Computed values

At the PET-MAD-S 1.6 (machine-learned potential) level, S substituting for B in YIr3B2 (P6/mmm) (1 in 12) shows a substitution energy of 1.05 eV.